{"compound": "NH on clean Ru(0001)", "system": "non-dissociative adsorption, θ = 0.99 nm⁻²", "method": "RPBE", "remark": "the same calculation in r2SCAN+rVV10 missed its lab check", "binding energy to the surface (negative if bound) [eV]": -4.71}
{"compound": "tetragonal Ni12P5", "system": "crystal structure from r2SCAN", "method": "LAK + Boltzmann transport with a constant mean free path", "remark": "not checked against measurements", "three-axis-averaged transverse orbital Δρ/ρ(0) at Bℓ = 100 T nm (ℓ the mean free path) [%]": 2.7, "three-axis-averaged transverse orbital Δρ/ρ(0) at Bℓ = 1000 T nm (ℓ the mean free path) [%]": 62, "orbital magnetoresistance with field parallel to current (average of three axes, B times mean free path = 100 T nm) [%]": 1.1, "orbital magnetoresistance with field parallel to current (average of three axes, B times mean free path = 1000 T nm) [%]": 18}
{"compound": "decomposition of adsorbed Al(C2H5)F to adsorbed AlF and adsorbed C2H5 on Al/Ni-terminated NiAl(110)", "method": "optB88-vdW//rev-vdW-DF2", "remark": "this method puts whole depositions too far uphill", "reaction energy with each species adsorbed separately [eV]": 0.77}
{"compound": "SiH3Cl* dissociation to SiH2Cl* + H* over Si-precovered, Si-terminated CoSi2(111) (16.1 adatoms/nm²)", "system": "in-plane cell area 1.12 nm²", "method": "RPBE//rev-vdW-DF2", "remark": "DFT didn't follow the whole path", "reverse activation barrier from the separately adsorbed products [eV]": 1.42, "saddle-point energy with respect to the gaseous reactant [eV]": 0.85}